DFT results

Calculations on InGaZnO<sub>4</sub> (space group R3m) with 4% Ti substitution on the Ga sublattice (4.9×10²⁰ cm⁻³) (layered Ga/Zn ordering, periodically repeated neutral impurities, r2SCAN lattice of the pure host crystal, spin-orbit coupling not included) with r²SCAN (remark: not checked against measurements) yield a mean E − E<sub>VBM</sub> of the Ti d level in the CB of 3.44 eV, a lowest energy of the titanium d level in the conduction band, referenced to the top of the valence band of 3.12 eV, a Ti d-level top in the CB (relative to VBM) of 3.81 eV, an occupied fraction of the conduction-band titanium d level of 0.0 % and a Ti weight (Ti d level in CB) of 68 %.